First-principles data

AM05 run on AgAlTe2 [I-42d], Ru substituting for Al, 1 in 10 finished: calculated widest gap near the Fermi level = 0.288 eV, calculated gap between filled and empty levels = 0.000 eV [measured: undoped AgAlTe2 (chalcopyrite, I-42d): band gap 2.27 eV (direct)]
HSE06 run on Na5InO4(010) surface [#59], 11.4 Å film finished: surface energy = 0.72 J/m2
r2SCAN run on ZrNiCuAl [#216] finished: density of states within about 0.4 eV of the Fermi level = 0.444 states/eV per atom
HSE06 run on Mg2SiO4 [#36], chromium on the silicon site (Cr_Si), 1 in 6 (remark: doubtful: two programs disagree under PBEsol) finished: largest spin moment on one atom = 1.760 μB